DFT results

(112̄0) CoAgCu₂ surface (space group R3m), film thickness 7.8 Å; DFT-r2SCAN; mean density of states in a window of roughly ±0.2 eV centred on E_F 0.420 states/eV per atom; spin polarization near the Fermi level -19.96 %; maximum site-projected spin moment 2.067 μ_B
Cu₃Sn (space group P6₃/mmc), Zr_Sn, 1-in-6 replacement; SG4; mean density of states in a window of roughly ±0.4 eV centred on E_F 0.326 states/eV per atom
CsNaMgO₂ (space group C2/c); MACE-MPA-0 (machine-learned potential); min. optical phonon freq. at Γ (imag. as negative) 53.25 cm⁻¹
Ca₃IrSn₃ (space group P1̄), Nᵢ⁰, 28-atom simulation cell; r²SCAN+D3(BJ); mean density of states in a window of roughly ±0.4 eV centred on E_F 0.413 states/eV per atom
CsH₂I (space group Pmmn), Te_I, 1-in-8 replacement; WC; computed largest eigenvalue gap in the neighborhood of the Fermi level 3.546 eV; computed occupied-unoccupied gap 0.000 eV
Hf2TiSe6, V substituting for Ti in a sheet, 1 in 4; DFT-PBEsol (remark: doubtful: the moment doesn't fit the electron count, so bands are partly filled on this k-mesh); total spin magnetic moment of the cell 1.443 μ_B; maximum site-projected spin moment 1.302 μ_B
LaRhSb₂ (space group C2/m), Sbᵢ⁰, 32-atom supercell, referenced to the pure elements; DFT-PBEsol; E_form 1.8 eV
Zr₄Nb₄Ni (space group I4/mmm); PET-OMat-S (machine-learned potential); atomic volume 19 Å3/atom